DFT results

Within harmonic transition-state theory on optB88-vdW//rev-vdW-DF2, AlBr2* → AlBr* + Br* on Mo(321) (remark: the same calculation in rev-vdW-DF2 missed its lab check on barriers; no saddle, as the path falls straight to the products; a reactant or product has no intact minimum) is found to have a log10(k_rev/s⁻¹) at 300 °C, per site at unit coverages of 5.3. Within harmonic transition-state theory on r2SCAN+rVV10//rev-vdW-DF2, SiHOCH(CH3)2* dissociation to CH3CH(CH3)O* and SiH* on the silicon-terminated (021) surface of C49-phase TiSi2 (a < c < b setting) (remark: the same calculation in rev-vdW-DF2 missed its lab check on barriers) is found to have a log10(k_rev/s⁻¹) at 300 °C, per site at unit coverages of 3.3. AlHF* → AlF* + H* on Rh(111) was studied in harmonic transition-state theory on rev-vdW-DF2 (remark: this method missed its lab check on barriers), where its log10(k_rev/s⁻¹) at 300 °C, per site at unit coverages equals 12.5. Within harmonic transition-state theory on rev-vdW-DF2, the reaction Al(C2H5)2* + TiI4* → Al(C2H5)2I* + TiI3* on Al-terminated γ-TiAl(110) (remark: this method missed its lab check on barriers; the saddle has no imaginary mode on a rigid slab; the program warned about an electronic state; close to its periodic image, so may depend on the cell's size; a reactant or product has no intact minimum) is found to have a log10(k_rev/s⁻¹) at 300 °C, per site at unit coverages of 12.5.